Computed values

With rev-vdW-DF2//r2SCAN+rVV10, we obtain for AlMe3 adsorbed on fluorinated monoclinic HfO2(-111), with 18.3 F per nm² (coverage 0.76 per nm², intact) (remark: not checked against measurements; partly dissociated, with a bond stretched by over 18%; the surface is metastable, as it has a lower form; at best metastable, as a reacted form is lower in r2SCAN+rVV10; a bond of the surface opens) an adsorption energy (against half a free Al2Me6 molecule) of -0.18 eV. Calculations on the loss of Cl⁻ from TaCl(NH₂) on gas-phase electron attachment to leave neutral Ta(NH₂) with PBE0-D3(BJ)//ωB97X-D3(BJ) (remark: not checked against measurements; a ground state's spin is unsure) yield a thermochemical threshold energy at 0 K of 1.48 eV. Calculations on wurtzite AlN with La on 16.7% of the cation sites, with the dopants confined to every second basal plane (stress-free, Al40La8N48 cell) with DFT-r2SCAN yield a longitudinal sound speed along c at open circuit of 8.90 km/s. Calculations on a surface W atom (bonded to H and 10 W, and to C and Al of the adsorbate; 0.1 Å above the adsorbate-free surface's top heavy atom) beside reacted AlEt3 (split into C2H5Al (on W) and 2 × C2H5 (on W)) on bare W(110) (coverage 0.88 per nm²) with r2SCAN ΔSCF on r2SCAN+rVV10 geometries (remark: its lab check passed, but had no case like this; other products may be lower) yield a core-level W 4f7/2 binding energy (from the Fermi level, calibrated to one measured line) of 31.34 eV, a core-level W 4f7/2 binding-energy shift (relative to the substrate's own line) of -0.05 eV, an initial-state part of the W 4f7/2 shift (relative to the substrate's own line) of 0.08 eV and a final-state (screening) part of the W 4f7/2 shift (relative to the substrate's own line) of -0.13 eV. Calculations on the first transition state in the aqueous oxidation of the Si-H bond of Si(SiH3)(CH3)(OH)-H (a cluster model of silicon with carbon) by H2O2 (3 further explicit waters, etchant at 1 mol/L, multistep oxidation; at this point: Si-O forms and 2 H transfers) with B3LYP-D4/C-PCM yield a Si-H distance (bond to the leaving group) of 1.490 Å, a magnitude of the imaginary frequency of 551 cm-1, a Si-O distance (forming bond) of 1.928 Å and an angle between the forming bond and the bond to the leaving group of 86 degrees. Calculations on the second transition state in the aqueous cleavage of the Sn-O bond of Sn(CH3)(OH)2-OSn(OH)2CH3 (a cluster model of a tin-oxo resist) by HF with H3O⁺ (3 further explicit waters, etchant at 1 mol/L, its parts already together, a path on which the metal first binds the new group; at this point: Sn-O breaks) with ωB97M-V/SMD//B3LYP-D4 yield a Sn-O Wiberg bond order (bond to the leaving group) of 0.08, an intrinsic atomic orbital charge on the central Sn of 1.90 e and an intrinsic atomic orbital charge on the leaving O of -0.88 e. With r2SCAN+rVV10, we obtain for the reaction O(surface) + F2(g) → 2 F(surface) + 1/2 O2(g) on initially adsorbate-free β-Ga₂O₃(010) surface in a rearranged configuration, with O atoms replaced at an areal density of 2.9 nm⁻², each by 2 F (1.37 nm² cell) (remark: not checked against measurements; a rebuilt layer, which a real surface needn't reach) a mean reaction energy (from zero up to this coverage) of -5.65 eV. With LAK ΔSCF on r2SCAN geometries, we obtain for a Zn atom (with a share of the trapped electrons; neighbours O at 2.02, 2.04 and 2.05 Å; nearest metal In at 2.52 Å; 3.48 Å from the defect) at interstitial H (charge -1; as a hydroxyl; nearest metals Zn at 2.6 Å, Ga at 2.7 Å, In at 2.7 Å, Zn at 2.8 Å and Ga at 2.8 Å) in InGaZnO₄ (amorphous) (remark: not checked against measurements; a learned potential made the glass; metals trap two of the electrons, and in HSE06 such forms are almost never as stable as charge +1; without the cell's charged background, about 0.2 eV higher per unit of positive charge) a core-level Zn 2p binding-energy shift (relative to its element's mean in the defect-free film) of 0.20 eV. Calculations on the reaction Si-O + HBr → Si-Br + H-O of one molecule with one Si-O bond in Si₂₂C₂₂O₃₃H₆₆ supercell representing low-k OSG (SiCOH) with one terminal methyl per Si (at one 1.64 Å bond picked for a low transition state, with the attacked Si bonded to O at 1.61, O at 1.64, O at 1.64 and C at 1.84 Å, and the leaving O to 2 Si at an angle of 127° to the bond) with transition-state theory on r2SCAN+rVV10 (remark: not checked against measurements; the glass is a bond-switching model; may be several orders of magnitude too high; rough, as the saddle's unstable mode wasn't resolved; no tunnelling or back reaction) yield a log10 of the rate constant in s⁻¹ (once the molecule is beside the bond, 25 °C) of -12.7 and a log10 of the rate per bond in s⁻¹ (in equilibrium with the gas at 1 bar, 25 °C) of -12.8. With rev-vdW-DF2, we obtain for Cu in place of one Ru atom 2.3 Å below the stepped Ru(10-15) surface (remark: this method missed its lab check on pure metals) a substitution energy (Cu taken from solid Cu, Ru returned to solid Ru) of 0.74 eV and a segregation energy (from the like site 3.9 Å deep, negative if this site is favored) of -0.10 eV. With r2SCAN+rVV10, we obtain for MoS₂ (4 layers, stacked AbA BcB CaC AbA) (sites lettered from the bottom, anions in capitals, in an applied vertical field D/ε0, positive upward, atoms held fixed, steps are vacuum above minus below, without the applied field's own drop) (remark: not checked against measurements) an electrostatic potential step at 2 V/nm of 3945.8 mV. Calculations on the Σ9 (552)/(-1-12)[1-10] asymmetric tilt grain boundary in CsCl-type IrAl with RPBE (remark: not checked against measurements) yield a grain boundary energy of 1.391 J/m².